unpassivated Si(100) surface, p(2×2) reconstruction with buckled dimers, etch step CH3Cl(g) → CH3 (on 1 Si) + Cl (on 1 Si) (CH3Cl breaking its C-Cl bond), A = 1.18 nm² per surface cell by RPBE//r2SCAN+rVV10 (remark: not checked against measurements) => adsorption energy before reaction (negative if bound) 0.00 eV, reaction energy (from the separated reactants to the product) -2.55 eV
a-SiO2 with a surface Si-CH3 concentration of 4.1 × 10¹⁴ cm⁻², etch step (*O)2Si(CH3)2 + HF(g) → (*O)SiF(CH3)2 + *OH (HF breaking the Si-O back bond), site: Si, initial bonds: O 1.64 Å, O 1.65 Å, C 1.84 Å, C 1.85 Å, bond broken: 1.65 Å, cell area: 1.45 nm² by HSE06-D3(BJ)//r2SCAN+rVV10 (remark: not checked against measurements; one patch of a glass that a learned potential made; one site of one small amorphous model) => adsorption energy before reaction (negative if bound) -0.40 eV, reaction energy (from the separated reactants to the product, at the best site found) -1.21 eV